Calculated properties

Compound  Symmetry  Case  Method  Remark  Result
BaCu$_{2}$P$_{2}$  P4/nmm, no. 129  (001)-plane biaxial strain: -1.5%  r²SCAN  -  cell length a 4.235 angstrom; c-axis lattice parameter 10.04 angstrom; crystal density 6.021 g/cm3; mean nearest-neighbor separation 2.586 angstrom; shortest Cu–neighbor distance in the first coordination shell 2.384 angstrom; longest Cu bond length in the first coordination shell 2.671 angstrom
Nb$_{4}$Cu$_{3}$  P6/mmm, no. 191  -  HSE06  -  incompressibility 174 GPa
La2OSeF2  R-3m  at 12 GPa  SevenNet-0 (machine-learned potential)  -  average volume per atom 16.8 A^3/atom
LaTaN$_{2}$O  Fmmm, no. 69  (100)-plane biaxial strain: +1%  GGA-PBEsol  -  average volume per atom 13.1 A^3/atom
TaMoS2Se2  -  sheet  LDA  -  density of states within about 0.2 eV of the Fermi energy 0.568 states/eV per atom
indium tellurate  Cmce, no. 64  -  LDA  doubtful: it includes the strain energy of another functional's geometry  ΔH$_{f}$ -1.53 eV per atom
CrCoFe$_{6}$  I4/mmm, no. 139  -  LDA  doubtful  ΔH$_{f}$ 0.03 eV per atom
Cd5OS4  I-4m2  -  r²SCAN  -  incompressibility 67 GPa